{"compound": "tetragonal Ta₄Rh₉Pt₇", "space_group": "P4/mmm", "method": "DFT (PBEsol)", "density [g/cm³]": 17.15, "energy above competing phases [meV/atom]": 23, "states at Fermi level [per eV per atom]": 0.88}
{"compound": "tetragonal Ta₇Si₅As₆S", "space_group": "P4̄m2", "method": "DFT-LDA", "density [g/cm³]": 10.56, "energy above competing phases [meV/atom]": 36, "states at Fermi level [per eV per atom]": 0.24}
{"compound": "monoclinic Mg₅InSb₄", "space_group": "Cm", "method": "r2SCAN meta-GGA", "density [g/cm³]": 4.44, "energy above competing phases [meV/atom]": 61, "cohesive energy [eV/atom]": 2.51, "states at Fermi level [per eV per atom]": 0.12}
{"compound": "cubic Li₃IrPd₄Cd₄In₄", "space_group": "Fm3̄m", "method": "rev-vdW-DF2", "density [g/cm³]": 9.32, "energy above competing phases [meV/atom]": 17, "states at Fermi level [per eV per atom]": 0.33}
{"compound": "triclinic Ba₅Hf₂S₁₁", "space_group": "P1", "method": "r²SCAN+rVV10", "density [g/cm³]": 4.62, "cohesive energy [eV/atom]": 5.24}
{"compound": "tetragonal Pd₄AgZnI", "space_group": "P4/mmm", "method": "r2SCAN meta-GGA", "density [g/cm³]": 9.56, "cohesive energy [eV/atom]": 3.24, "states at Fermi level [per eV per atom]": 0.627}
{"compound": "orthorhombic RbPbBiTeO₆", "space_group": "Pmn2₁", "method": "r2SCAN meta-GGA", "density [g/cm³]": 7.83, "cohesive energy [eV/atom]": 3.88}
{"compound": "monoclinic TlCrGeSeS₃", "space_group": "P2₁/m", "method": "r2SCAN meta-GGA", "density [g/cm³]": 5.09, "energy above competing phases [meV/atom]": 55, "cohesive energy [eV/atom]": 3.59}
{"compound": "tetragonal Fe₄B₆O₁₃", "space_group": "I4̄2m", "method": "r²SCAN+U", "density [g/cm³]": 3.85, "energy above competing phases [meV/atom]": -18}
{"compound": "MgNi2O3(O2)", "space_group": "Cmcm", "method": "r2SCAN meta-GGA", "density [g/cm³]": 3.61, "energy above competing phases [meV/atom]": 232, "cohesive energy [eV/atom]": 4.36, "states at Fermi level [per eV per atom]": 0.39}
{"compound": "monoclinic Sr₂HfZrO₆", "space_group": "P2₁/c", "method": "r2SCAN meta-GGA", "density [g/cm³]": 6.52, "energy above competing phases [meV/atom]": 0, "cohesive energy [eV/atom]": 6.89}
{"compound": "ScO(NO3)", "space_group": "Cmme", "method": "rev-vdW-DF2", "density [g/cm³]": 2.56}
{"compound": "triclinic Cs₄MgO₃", "space_group": "P1̄", "method": "r²SCAN+rVV10", "density [g/cm³]": 4.80, "energy above competing phases [meV/atom]": 49, "cohesive energy [eV/atom]": 3.28}
{"compound": "rhombohedral YBO₃", "space_group": "R3̄c", "method": "DFT (PBEsol)", "density [g/cm³]": 4.18, "energy above competing phases [meV/atom]": 67}
{"compound": "monoclinic K₆SrSi₄O₁₂", "space_group": "C2/m", "method": "r2SCAN meta-GGA", "density [g/cm³]": 2.78, "energy above competing phases [meV/atom]": 47, "cohesive energy [eV/atom]": 5.25}
{"compound": "Rh4Zr3Te4", "space_group": "I-42m", "method": "r2SCAN meta-GGA", "density [g/cm³]": 8.02, "energy above competing phases [meV/atom]": -92, "cohesive energy [eV/atom]": 5.32}